{"formula": "MgHgZn2Se4 (magnesium mercury zinc selenide)", "sg": "I-4", "xc": "HSE", "bulk modulus [GPa]": 55}
{"formula": "SrMgPdSi2 (strontium magnesium palladium silicide)", "sg": "I-4m2", "case": "neutral point defect Pd_{Mg}, 25-atom cell, μ_i = μ_i(pure element)", "xc": "GGA-PBEsol", "formation energy [eV]": -0.88}
{"formula": "lead sulfide", "sg": "P63/mmc", "xc": "r²SCAN", "calculated smallest direct gap [eV]": 0.250, "observed": "PbS (rocksalt, Fm-3m): smallest direct gap 0.41 eV (300 K, direct)"}
{"formula": "Zr3Nb2N5 (zirconium niobium nitride)", "sg": "C2/m", "xc": "r²SCAN", "formation energy [eV/atom]": -1.63}
{"formula": "Hf-Ti-Ag compound HfTiAg2", "sg": "P4mm", "xc": "PET-OMAD-S (machine-learned potential)", "elastic constant C44 [GPa]": 87.03, "Poisson's ratio (Hill average)": 0.308, "longitudinal speed of sound in a polycrystal [km/s]": 4.312, "transverse speed of sound in a polycrystal [km/s]": 2.270, "elastic Debye temperature [K]": 290.3}
{"formula": "BaWN3 (barium tungsten nitride)", "sg": "P1", "case": "neutral point defect V_{N} (site 4 of 6), 30-atom cell, μ_i = μ_i(pure element)", "xc": "MACE-MPA-0+D3(BJ) (machine-learned potential)", "formation energy [eV]": 2.27}
{"formula": "Ag2CuAlSn", "sg": "Fmm2", "xc": "rVV10", "volume [Å³/atom]": 19.1}
{"formula": "Mn-Fe compound Mn3Fe5", "sg": "R-3m", "xc": "GGA-PBEsol", "remark": "not the ground state; doubtful", "density of states within about 0.2 eV of the Fermi level [states/eV per atom]": 1.602}